Q: What does r²SCAN give for InMo4O6 (P4/mbm)?
A: The magnetic moment is 0.00 μB/atom.

Q: What does r²SCAN give for Sc$_{3}$Fe$_{7}$B$_{2}$ (R$\bar{3}$m)?
A: The magnetic moment is 1.05 μB/atom.

Q: What does r²SCAN give for TaNb2Mo2 (I4/mmm)?
A: The magnetic moment is 0.00 μB/atom.

Task: estimate the HSE result for wurtzite-derived Zn$_{3}$WN$_{4}$.
Answer: magnetic moment 0.00 μB/atom

Q: What does GGA-PBEsol give for MgTaB$_{4}$ (P6/mmm)?
A: The magnetic moment is 0.00 μB/atom.

Q: What does r²SCAN+rVV10 give for Mg$_{3}$MoO$_{6}$ (R$\bar{3}$)?
A: The magnetic moment is 0.00 μB/atom.

Q: What does r²SCAN give for Sr3Ni2Cu4P6 (Immm)?
A: The magnetic moment is 0.00 μB/atom.

Task: estimate the r²SCAN result for K$_{6}$Pb$_{2}$O$_{5}$ (P$\bar{1}$).
Answer: magnetic moment 0.00 μB/atom

Task: estimate the r²SCAN result for Ca$_{2}$In$_{5}$Bi (P4/mmm).
Answer: magnetic moment 0.00 μB/atom

Q: What does r²SCAN+U give for Ni$_{4}$Nb$_{2}$O$_{9}$ (P$\bar{3}$c1)?
A: The magnetic moment is 0.00 μB/atom.

Q: What does r²SCAN give for NaZr$_{2}$AsTe$_{2}$ (R$\bar{3}$m)?
A: The magnetic moment is 0.00 μB/atom.

Task: estimate the r²SCAN result for TiV$_{6}$Mo$_{3}$ (P2$_{1}$/m).
Answer: magnetic moment 0.00 μB/atom

Q: What does HSE06+D3 give for SiAsSe (Pnna)?
A: The magnetic moment is 0.00 μB/atom.

Task: estimate the r²SCAN+U result for Bi$_{2}$Fe$_{2}$Al$_{2}$O$_{9}$ (Pbam).
Answer: magnetic moment 0.00 μB/atom

Task: estimate the r²SCAN result for cubic SrVO3 (Pm-3m).
Answer: magnetic moment 0.20 μB/atom

Task: estimate the r²SCAN result for MgHfPd (P4/nmm).
Answer: magnetic moment 0.00 μB/atom

Task: estimate the r²SCAN+D4 result for Y$_{2}$SeCl$_{2}$ (R$\bar{3}$m).
Answer: magnetic moment 0.00 μB/atom

Q: What does r²SCAN+U give for BaGdFe$_{4}$O$_{7}$ (P2$_{1}$)?
A: The magnetic moment is 0.46 μB/atom.

Q: What does r²SCAN give for Rb4BaOF4 (I4/m)?
A: The magnetic moment is 0.00 μB/atom.

Q: What does r²SCAN+rVV10 give for LiPbP$_{3}$O$_{9}$ (P$\bar{1}$)?
A: The magnetic moment is 0.00 μB/atom.

Q: What does r²SCAN give for CaPt$_{3}$Ge (P4mm)?
A: The magnetic moment is 0.00 μB/atom.

Task: estimate the r²SCAN result for Ca$_{3}$MgH$_{2}$ (Cmcm).
Answer: magnetic moment 0.00 μB/atom

Task: estimate the r²SCAN result for CaZnGe2 (P-3m1).
Answer: magnetic moment 0.00 μB/atom

Task: estimate the r²SCAN result for cadmium hafnate (R$\bar{3}$).
Answer: magnetic moment 0.00 μB/atom

Q: What does r²SCAN give for Sc2GaV2O8 (C2/m) (remark: the magnetic order is undecided)?
A: The magnetic moment is 0.23 μB/atom.

Q: What does r²SCAN+rVV10 give for BiPtSbO6 (P-31c)?
A: The magnetic moment is 0.00 μB/atom.

Q: What does r²SCAN give for Ce$_{4}$MgN$_{5}$ (I4/mmm) (remark: the magnetic order is undecided)?
A: The magnetic moment is 0.00 μB/atom.

Q: What does rev-vdW-DF2 give for ZrTeS (P$\bar{3}$m1)?
A: The magnetic moment is 0.00 μB/atom.

Task: estimate the r²SCAN result for Mg$_{3}$Zr$_{5}$ (Amm2) (remark: the magnetic order is undecided).
Answer: magnetic moment 0.09 μB/atom

Q: What does r²SCANh give for melilite-type Er$_{2}$Be$_{2}$GeO$_{7}$ (remark: 4f moments left out)?
A: The magnetic moment is 0.00 μB/atom.

Task: estimate the r²SCAN result for LaBN$_{2}$ (P$\bar{1}$).
Answer: magnetic moment 0.00 μB/atom

Task: estimate the r²SCAN result for TlPr$_{3}$O$_{6}$ (Cmc2$_{1}$) (remark: 4f moments left out).
Answer: magnetic moment 0.00 μB/atom